[HSE06] orthorhombic Sn2Ge8Se5STe4 (Amm2, orthorhombic) (remark: doubtful: it includes the strain energy of another functional's geometry): energy of mixing from SnGe4Se3Te2 and SnGe4S3Te2 in the I4mm structure = -1.523 meV/atom
[r2SCANh] orthorhombic Sn2Ge8Se3S3Te4 (Amm2, orthorhombic) (remark: doubtful: it includes the strain energy of another functional's geometry): energy of mixing from SnGe4Se3Te2 and SnGe4S3Te2 in the I4mm structure = 3.245 meV/atom